amorphous In-Ga-O with In:Ga = 1:1, Ga atom (neighbours O at 1.83, 1.85, 1.86 and 1.87 Å; nearest metal Ga at 2.94 Å), melt-quench model no. 4, without defects | LAK ΔSCF on r²SCAN geometries (remark: not checked against measurements; a learned potential made the glass) | Ga 2p core-level binding energy shift relative to the Ga average in the defect-free film 0.21 eV
CuAl2 (space group I4/mcm), self-supporting film (orientation (110), thickness 1.84 nm), 17 atomic layers, Al termination on both faces, as-cut d_12 = 1.35 Å to the subsurface Al layer, ordered F overlayer on the top face, coverage 4.9 atoms nm⁻² | r²SCAN (remark: not checked against measurements) | [E(slab + n F) − E(slab) − (n/2) E(F2)]/n without ZPE -4.85 eV